compound & symmetry & method & mixing enthalpy with respect to Fm$\bar{3}$m KI and Fm$\bar{3}$m KCl [meV atom⁻¹] \\
\hline
K4ICl3 & Pm-3m & PBE+D3(BJ) & 46.00 \\